Simulation summary

Within DFT (r2SCAN), In3GaTe2Se2 [C2] is found to have a length of lattice vector a of 10.84 angstrom, a lattice parameter b of 8.560 angstrom, a c of 6.731 angstrom, a density of 5.606 g/cc, a mean nearest-neighbour (NN) spacing of 2.712 angstrom and a ∠(a, c) of the conventional cell of 128.3 degrees.
W2GeSi3 [Amm2] was studied in DFT-PBE, where its length of lattice vector a equals 4.609 angstrom, its lattice parameter b equals 4.613 angstrom, its c equals 7.976 angstrom, its density equals 10.27 g/cc, its mean nearest-neighbour (NN) spacing equals 2.629 angstrom and its minimum nearest-neighbour distance equals 2.606 angstrom.